- Au2HgSiTe4 (I-42m): PBEsol (remark: doubtful: it includes the strain energy of another functional's geometry) E_f 0.02 eV/atom
- lacunar spinel GaNb₄Se₈: LDA (remark: doubtful: it includes the strain energy of another functional's geometry) E_f -0.86 eV/atom
- InBi (Immm): r2SCAN E_f 0.01 eV/atom
- WSiC₂ (P3m1): PBEsol E_f 0.30 eV/atom